Computed values

compound & space group & system & functional & calculated band-gap energy [eV] \\
\hline
KLaTe$_2$ & R-3m & - & LAK & 2.06 \\
LiBC & P6$_3$/mmc & +0.5% [1-100] uniaxial strain & HSE06@PBE & 1.63 \\